Computed values

* a free-standing (111) film of 3 cation layers cut from non-polar orthorhombic (Pbcn) ZrO2, indexed on a 5.0 × 5.6 × 5.2 Å cell, bare: r²SCAN+rVV10 (remark: not checked against measurements; the Pbcn crystal isn't quite a minimum; it may have no barrier to the lower form; only metastable) surface energy (mean of both faces) 1.67 J/m2, energy relative to the bulk monoclinic (P21/c) phase 979.9 meV per cation, energy above the lowest structure found for this film 159 meV per cation, magnitude of the difference between its faces' vacuum levels 0.45 eV
* Pca2_1 Hf0.5Zr0.5O2 (011) slab in vacuum (8 cation layers), polar axis ∥ c, Hf–Zr alternating planes, -3% biaxial strain, 1(OH⁻ on +P face + H⁺ on −P face) per 35 Å²: LDA on r²SCAN+rVV10 geometries (remark: not checked against measurements; it may have no barrier to the lower form; only metastable) surface energy (mean of both faces, relative to the equally strained crystal and free H2O at 0 K) 1.25 J/m2, energy relative to the bulk monoclinic (P21/c) phase without strain and free H2O at 0 K 419.7 meV per cation
* a free-standing (101) film of 6 cation layers cut from rutile (P42/mnm) GeO2, 2×1 cell, with 1 × (O replaced by 2 F) on each face per 46 Å² cell: one-shot HSE06 on r²SCAN+rVV10 orbitals and geometries (remark: not checked against measurements) surface energy (mean of both faces, relative to the crystal and free HF and H2O at 0 K) 1.05 J/m2, energy relative to the bulk rutile (P42/mnm) phase and free HF and H2O at 0 K 253.1 meV per cation, energy change from the bare film (per O replaced by 2 F, taking up HF and giving off H2O, negative if favorable) -1.595 eV, change in ionisation energy from the bare film (from the bulk band edge, mean of both faces) 1.52 eV